O vacancy near the amorphous Al$_{2}$O$_{3}$/amorphous SiO$_{2}$ interface, 0.5 Å into the amorphous SiO2 from interface 1, total charge +2, reaction: H in the O vacancy + H on a nearby anion → the vacancy + H2 by HISS (remark: one path at one site in one model; an end point may not be fully relaxed; not checked against measurements) → forward barrier height 1.56 eV
O vacancy near the interface of amorphous SiO$_{2}$ on monolayer MoS$_{2}$, 3.2 Å into the amorphous SiO2 from interface 1, total charge 0, reaction: Si-Si + H2O → Si-OH + H-Si by RPBE (remark: one path at one site in one model; an end point may not be fully relaxed; may include a change elsewhere in the stack; the reactants have a lower arrangement; not checked against measurements) → forward barrier height 1.18 eV, reaction energy -1.15 eV
N3≡Ga• dangling bond near the SiO$_{2}$/GaN polar-face interfaces, 0.7 Å into the GaN from interface 1, the Ga face, (0001), of GaN against SiO2, total charge 0, reaction: Ga• + HCl → Ga-Cl + H by r²SCAN+rVV10 (remark: one path at one site in one model; the released atom ends up bonded, not free; an end point may not be fully relaxed; more than one step, with one saddle converged; the path dips below its start; not checked against measurements) → forward barrier height 0.77 eV
near-interface Si dangling bond backed by three C, Al$_{2}$O$_{3}$ on 4H-SiC(0001), 0.8 Å into the 4H-SiC from interface 1, the Si face, (0001), of 4H-SiC against Al2O3, total charge 0, reaction: Si• + HCl → Si-Cl + H by HISS (remark: one path at one site in one model; the start was held apart, and is no minimum; a doubtful saddle; no saddle lies above both ends; not checked against measurements) → forward barrier height 0.00 eV
As dangling-bond defect (two As–Ga back bonds, one As–Al) in the interfacial region of Al$_{2}$O$_{3}$ on As-terminated GaAs(001), 1.0 Å into the GaAs from interface 2, the lower As-terminated (001) face of GaAs against Al2O3, total charge 0, reaction: As• + NH3 → As-NH2 + H by HISS (remark: one path at one site in one model; the released atom ends up bonded, not free; not checked against measurements) → forward barrier height 1.43 eV, E$_{a}$,rev 1.59 eV, reaction energy -0.16 eV
C dangling-bond centre (C adatom over second-layer C, three Si neighbours) near the nitrided-SiO$_{2}$ interface of polar-face 4H-SiC, 0.5 Å into the amorphous SiO2 from interface 1, the Si face, (0001), of 4H-SiC against nitrided SiO2, total charge -1, reaction: C-H + H in a bond of the channel → bare C + H2 by r2SCAN meta-GGA (remark: one path at one site in one model; the bonds that change differ from those named; a lower spin state wasn't relaxed; the same calculation in HSE06 missed its lab check) → forward barrier height 4.35 eV, E$_{a}$,rev 0.93 eV, reaction energy 3.41 eV
an O vacancy near the interface of amorphous HfO2 on amorphous SiO2, 2.9 Å into the amorphous HfO2 from interface 2, total charge +1, reaction: H in the O vacancy → the vacancy + H on a nearby anion by HSE06 hybrid DFT (remark: one path at one site in one model; not checked against measurements) → forward barrier height 3.25 eV
undercoordinated Si atom with one dangling bond and one bond each to Ge, O and Si in the vicinity of the interface of SiO$_{2}$ with strained Si$_{0.5}$Ge$_{0.5}$(001) lattice-matched to Si, 0.7 Å into the Si0.5Ge0.5 from interface 2, total charge 0, reaction: Si• + HF → Si-F + H by LC-ωPBE (remark: one path at one site in one model; the released atom ends up bonded, not free; an end point may not be fully relaxed; the climb out of an intermediate well exceeds this barrier; more than one step, with one saddle converged; the path dips below its start; not checked against measurements) → forward barrier height 0.48 eV
O-Hf3 dangling bond near the amorphous-HfO$_{2}$/monolayer-MoS$_{2}$ heterointerface, 1.4 Å into the amorphous HfO2 from interface 2, total charge 0, reaction: O-H → bare O + H on a nearby anion by HSE06+D3(BJ) (remark: one path at one site in one model; not checked against measurements) → forward barrier height 0.27 eV, E$_{a}$,rev 0.40 eV, reaction energy -0.13 eV
SiO$_{2}$ on a Si(001) substrate (model #3), Si dangling bond (backed by three Si, a model of the Pb1 centre) near the interface, 1.0 Å into the Si from interface 1, total charge -1, reaction: Si-H → H in one of that atom's back bonds by HISS (remark: one path at one site in one model; a carrier stays in the bands, so the reacting atoms have another charge; the same calculation in HSE06 missed its lab check) → forward barrier height 2.11 eV, E$_{a}$,rev 0.09 eV, reaction energy 2.03 eV
near-interfacial oxygen vacancy in the Al$_{2}$SiO$_{5}$/GaN(0001) system, 0.8 Å into the amorphous Al2SiO5 from interface 1, the Ga face, (0001), of GaN against Al2SiO5, total charge 0, reaction: the O vacancy + H2 → 2 H on its cations by r2SCAN meta-GGA (remark: one path at one site in one model; the reactants have a lower arrangement; not checked against measurements) → forward barrier height 0.37 eV, reaction energy -0.81 eV
threefold-coordinated Ge atom bonded to two Ge and one O, close to the Al$_{2}$O$_{3}$/Ge(001) interface, 0.3 Å into the Ge from interface 2, the lower (001) face of Ge against Al2O3, total charge 0, reaction: Ge-H + H2O → Ge-OH + H2 by r2SCAN meta-GGA (remark: one path at one site in one model; not checked against measurements) → forward barrier height 1.67 eV, E$_{a}$,rev 0.75 eV, reaction energy 0.92 eV
O vacancy near the interface of a HfO$_{2}$ and SiO$_{2}$ bilayer on Si(110), HfO$_{2}$ outermost, 0.4 Å into the amorphous SiO2 from interface 3, the second interface of SiO2 with HfO2, total charge 0, reaction: Si-Si + H2 → Si-H + H-Si by r²SCAN+rVV10 (remark: one path at one site in one model; the reactants have a lower arrangement; not checked against measurements) → forward barrier height 2.18 eV, reaction energy -0.23 eV
Si₂Ge≡Ge• centre near the SiO$_{2}$/relaxed Si$_{0.75}$Ge$_{0.25}$(001) interface, 0.9 Å into the Si0.75Ge0.25 from interface 1, total charge 0, reaction: Ge• + H2O → Ge-OH + H by r2SCAN meta-GGA (remark: one path at one site in one model; the released atom ends up bonded, not free; not checked against measurements) → forward barrier height 0.80 eV, E$_{a}$,rev 0.70 eV, reaction energy 0.10 eV
O vacancy near the amorphous La$_{2}$O$_{3}$/amorphous SiO$_{2}$ interface, 1.2 Å into the amorphous SiO2 from interface 1, total charge 0, reaction: Si-Si + a free H atom → Si• + H-Si, or a bridge of H by LC-ωPBE (remark: one path at one site in one model; not checked against measurements) → forward barrier height 0.08 eV, E$_{a}$,rev 1.28 eV, reaction energy -1.20 eV
an N vacancy near the interface of HfO2 on GaN(0001), 1.5 Å into the GaN from interface 1, the Ga face, (0001), of GaN against HfO2, total charge +2, reaction: H in the N vacancy → the vacancy + H on a nearby anion by r2SCAN meta-GGA (remark: one path at one site in one model; an end point may not be fully relaxed; the reactants have a lower arrangement; not checked against measurements) → forward barrier height 1.91 eV
threefold-coordinated Ge atom bonded to two Ge and one O, close to the HfO$_{2}$/Ge(001) interface, 0.4 Å into the Ge from interface 2, the lower (001) face of Ge against HfO2, total charge 0, reaction: among the atoms of Ge-H + HF, a step that breaks Ge-H, O-Hf, Hf-O, O-H and Hf-F and forms Ge-F, Hf-O and H-H by r2SCAN meta-GGA (remark: one path at one site in one model; a more direct path may be much lower; an end point may not be fully relaxed; may include a change elsewhere in the stack; more than one step, with one saddle converged; the path dips below its start; not checked against measurements) → forward barrier height 1.32 eV
Si₂Ge≡Ge• centre near the SiO$_{2}$/relaxed Si$_{0.25}$Ge$_{0.75}$(001) interface, 0.9 Å into the Si0.25Ge0.75 from interface 1, total charge 0, reaction: Ge-H → H in one of that atom's back bonds by HISS (remark: one path at one site in one model; the same calculation in HSE06 missed its lab check) → forward barrier height 1.80 eV
O vacancy near the interface of amorphous HfO$_{2}$ on monolayer WS$_{2}$, 1.6 Å into the amorphous HfO2 from interface 2, total charge +1, reaction: H in the O vacancy → the vacancy + H on a nearby anion by HSE06+D3(BJ) (remark: one path at one site in one model; may include a change elsewhere in the stack; not checked against measurements) → forward barrier height 2.75 eV
near-interfacial oxygen vacancy in the Al$_{2}$O$_{3}$/Al$_{0.25}$Ga$_{0.75}$N(0001) system, 1.1 Å into the amorphous Al2O3 from interface 1, the Ga face, (0001), of Al0.25Ga0.75N against Al2O3, total charge +2, reaction: H in the O vacancy + H on a nearby anion → the vacancy + H2 by HSE06 hybrid DFT (remark: one path at one site in one model; the reactants have a lower arrangement; not checked against measurements) → forward barrier height 0.53 eV, reaction energy 0.30 eV
an O vacancy near the interface of amorphous Al2O3 on SnO(001), 7.6 Å into the SnO from interface 1, total charge +1, reaction: H in the O vacancy → the vacancy + H on a nearby anion by r²SCAN+rVV10 (remark: one path at one site in one model; not checked against measurements) → forward barrier height 1.71 eV, E$_{a}$,rev 0.59 eV, reaction energy 1.13 eV
N(Al)2(Ga) dangling-bond defect near the interfaces of SiO$_{2}$ with the polar faces of Al$_{0.25}$Ga$_{0.75}$N, 0.8 Å into the Al0.25Ga0.75N from interface 2, the N face, (000-1), of Al0.25Ga0.75N against SiO2, total charge 0, reaction: N-H → bare N + H on a nearby anion by RPBE (remark: one path at one site in one model; no saddle lies above both ends; not checked against measurements) → forward barrier height 1.03 eV
normal Si-N bond in the near-interface region of Si$_{3}$N$_{4}$ on the polar faces of Al$_{0.25}$Ga$_{0.75}$N, 1.1 Å into the amorphous Si3N4 from interface 2, the N face, (000-1), of Al0.25Ga0.75N against Si3N4, total charge 0, reaction: Si-N + H2O → Si-OH + H-N by r2SCAN meta-GGA (remark: one path at one site in one model; the bonds that change differ from those named; an end point may not be fully relaxed; may include a change elsewhere in the stack; more than one step, with one saddle converged; not checked against measurements) → forward barrier height 1.93 eV
regular Al-O bond near the interface of an amorphous Al$_{2}$O$_{3}$ film on monolayer WSe$_{2}$, 1.8 Å into the amorphous Al2O3 from interface 1, total charge 0, reaction: among the atoms of Al-O + H2, a step that breaks Al-O and H-H and forms Al-H, Al-O and O-H by r²SCAN+rVV10 (remark: one path at one site in one model; a more direct path may be much lower; not checked against measurements) → forward barrier height 1.39 eV, E$_{a}$,rev 0.90 eV
threefold-coordinated As with a dangling bond, bonded to one As, one Ga and one In, near the interface of Al$_{2}$O$_{3}$ on the As-terminated In$_{0.5}$Ga$_{0.5}$As(001) surface, 1.3 Å into the In0.5Ga0.5As from interface 1, the upper As-terminated (001) face of In0.5Ga0.5As against Al2O3, total charge 0, reaction: As• + NH3 → As-NH2 + H by r²SCAN+rVV10 (remark: one path at one site in one model; the released atom ends up bonded, not free; an end point may not be fully relaxed; may include a change elsewhere in the stack; more than one step, with one saddle converged; not checked against measurements) → forward barrier height 3.01 eV
In dangling-bond defect (two In–P back bonds, one In–O) in the interfacial region of Al$_{2}$O$_{3}$ on In-terminated InP(001), 0.5 Å into the InP from interface 1, the upper cation-terminated (001) face of InP against Al2O3, total charge 0, reaction: In• + HCl → In-Cl + H by r2SCAN meta-GGA (remark: one path at one site in one model; the released atom ends up bonded, not free; a higher saddle may be missing; not checked against measurements) → forward barrier height 0.62 eV
pristine Si-O bond near the interface of non-crystalline SiO$_{2}$ on β-Ga$_{2}$O$_{3}$(-201), 1.7 Å into the amorphous SiO2 from interface 1, total charge 0, reaction: Si-O + H2O → Si-OH + H-O by r²SCAN+rVV10 (remark: one path at one site in one model; the bonds that change differ from those named; not checked against measurements) → forward barrier height 0.08 eV, E$_{a}$,rev 1.11 eV, reaction energy -1.03 eV
a Si dangling bond (backed by two N and one O) near the interface of Si4O5N2 on Si(001), 1.9 Å into the amorphous Si4O5N2 from interface 1, total charge 0, reaction: Si-Cl + H2O → Si-OH + HCl by RPBE (remark: one path at one site in one model; more than one step, with one saddle converged; not checked against measurements) → forward barrier height 1.77 eV, E$_{a}$,rev 1.96 eV
regular Hf-O bond near the interface of an orthorhombic Hf$_{0.5}$Zr$_{0.5}$O$_{2}$(100) film on amorphous Al$_{2}$O$_{3}$, 0.0 Å into the amorphous Al2O3 from interface 1, total charge 0, reaction: among the atoms of Hf-O + H2O, a step that breaks Al-O, Al-O, Al-O and O-H and forms Zr-O, Hf-O, Al-O, Al-O, Al-O and O-H by HISS (remark: one path at one site in one model; a more direct path may be much lower; more than one step, with one saddle converged; not checked against measurements) → forward barrier height 1.10 eV, E$_{a}$,rev 1.18 eV
near-interfacial oxygen vacancy in the Al$_{2}$O$_{3}$/GaN(0001) system, 4.8 Å into the amorphous Al2O3 from interface 1, the Ga face, (0001), of GaN against Al2O3, total charge +2, reaction: H in the O vacancy + H on a nearby anion → the vacancy + H2 by HSE06 hybrid DFT (remark: one path at one site in one model; not checked against measurements) → forward barrier height 1.19 eV, E$_{a}$,rev 0.30 eV, reaction energy 0.88 eV
an O vacancy near the interface of HfO2/SiO2 on Si0.75Ge0.25(001) strained to Si, 1.2 Å into the amorphous SiO2 from interface 1, the upper (001) face of Si0.75Ge0.25 against SiO2, total charge 0, reaction: Si-Si + H2O → Si-OH + H-Si by HISS (remark: one path at one site in one model; may include a change elsewhere in the stack; not checked against measurements) → forward barrier height 0.48 eV, E$_{a}$,rev 2.98 eV, reaction energy -2.51 eV
near-interface Ge dangling bond backed by three Ge, GeO$_{2}$ on Ge(001), 0.9 Å into the Ge from interface 1, total charge 0, reaction: Ge-F + H2O → Ge-OH + HF by RPBE (remark: one path at one site in one model; HSE06 and r2SCAN have different tops; not checked against measurements) → forward barrier height 0.90 eV, E$_{a}$,rev 0.77 eV